{"compound": "HfPd₂Mn", "space_group": "I4/mmm", "method": "PET-OMat-S (machine-learned potential)", "V/N [Å³ per atom]": 16}
{"compound": "In3GaN2As2", "space_group": "Cmm2", "method": "hybrid DFT (HSE06)", "V/N [Å³ per atom]": 20}